Calculated properties

formula  system  functional  remark  log10 surface reaction rate constant (s⁻¹, from the adsorbed state, 100 °C)  log10 surface reaction rate constant (s⁻¹, from the adsorbed state, 200 °C)  log10 surface reaction rate constant (s⁻¹, from the adsorbed state, 300 °C)  log10 surface reaction rate constant (s⁻¹, from the adsorbed state, 400 °C)
dried amorphous SiO2, with strained, exposed Si and 1.4 free OH per nm²  reaction O-H* + InMe3 → O-InMe2* + CH4 (first ligand exchange), 1.45 nm² cell  transition-state theory on r2SCAN+rVV10  this method missed its lab check on barriers; may bind too strongly, as part of the slab is held; one patch of a glass that a learned potential made  7.2  8.2  8.9  9.4